Calculated properties

SevenNet-l3i5 (machine-learned potential) run on HfGe2SiO8 (No. 6), neutral missing Ge atom (site 1 of 2), 48-atom supercell, elemental reference states finished: E_f = 10.57 eV
PET-OMat-S (machine-learned potential) run on Ti6Ir7Al16 (No. 225), neutral Al-on-Ti antisite, 29-atom supercell, elemental reference states finished: E_f = -0.25 eV
PET-MAD-S 1.6 (machine-learned potential) run on Ca3Sc2HfAs6 (No. 12), neutral Hf-on-As antisite (site 2 of 2), 36-atom supercell, elemental reference states finished: E_f = 2.53 eV
DFT-r2SCAN run on CaLaAgSe3 (No. 63), neutral Ag-on-La antisite, 36-atom supercell, elemental reference states (remark: doubtful: the cell's symmetry or starting geometry may have kept it from a lower structure) finished: E_f = 6.97 eV
MS-PBEl run on KAgCdS2 (P2/c), neutral Cd vacancy, 30-atom cell, from the pure elements (remark: doubtful: it includes the strain energy of another functional's geometry) finished: E_f = 2.45 eV
DFT-r2SCAN run on Sc3Pt2Zn9 (No. 12), neutral missing Pt atom, 28-atom supercell, elemental reference states finished: E_f = 2.86 eV
DFT-r2SCAN run on IrAsTe (No. 31), neutral missing Ir atom, 24-atom supercell, elemental reference states finished: E_f = 3.31 eV
DFT-r2SCAN run on Mn3Pt5 (No. 10), neutral missing Mn atom (next to 2 Mn and 10 Pt), 32-atom supercell, Mn-rich conditions finished: E_f = 2.63 eV